{"formula": "NiRuGe2(001) surface", "sg": "P21/m", "case": "thickness t = 12.6 Å", "xc": "DFT-r2SCAN", "DOS within ~0.2 eV of E_F [states/eV per atom]": 0.367}
{"formula": "W2Hf2N5", "sg": "C2/m", "xc": "DFT-PBEsol", "shortest interatomic distance [angstrom]": 2.008}
{"formula": "W3MoTaY", "sg": "R3m", "xc": "DFT-PBE", "formation energy from the elements [eV per atom]": 0.10}
{"formula": "Y2SiGeO7", "sg": "Cm", "xc": "TPSS", "V/N [Å³/atom]": 13.7}
{"formula": "Sb4SeS5", "case": "sheet", "xc": "PBEsol+D3(BJ)", "remark": "doubtful", "valence band maximum below the vacuum level [eV]": 5.70}
{"formula": "CdPbSTe(11-20) surface", "sg": "R3m", "case": "thickness t = 4.3 Å", "xc": "RPBE", "conduction band minimum below the vacuum level [eV]": 2.98}
{"formula": "Pb3CdSe4", "sg": "Pm-3m", "xc": "SCAN", "remark": "doubtful", "DOS within ~0.4 eV of E_F [states/eV per atom]": 0.095}
{"formula": "YGa2N3", "sg": "P3m1", "case": "Mn substituting for Ga (site 2 of 2), 1 in 8", "xc": "DFT-PBE", "substitution energy [eV]": 1.14}
{"formula": "SiGe", "sg": "Imm2", "case": "neutral Si vacancy (site 4 of 5), 50-atom cell, Ge-rich", "xc": "PET-OMat-S (machine-learned potential)", "defect formation energy [eV]": 3.12}
{"formula": "Ga2Sc2Li(100) surface", "sg": "P4/mbm", "case": "thickness t = 13.7 Å", "xc": "DFT (LDA)", "DOS within ~0.2 eV of E_F [states/eV per atom]": 1.019}
{"formula": "Mn3O4 (manganese(II,III) oxide)", "sg": "I41/amd", "lab value": "ordered moment = 3.25 μB (hausmannite, for Mn, 4.7 K, octahedral B' site)", "xc": "DFT (LDA)", "remark": "not the ground state", "maximum local spin moment [Bohr magnetons]": 4.677}
{"formula": "AlTi2N", "sg": "P63/mmc", "case": "boron dopant on a nitrogen site (BN), 1 in every 8 substituted", "xc": "PET-OMAD-S (machine-learned potential)", "substitution energy [eV]": 3.48}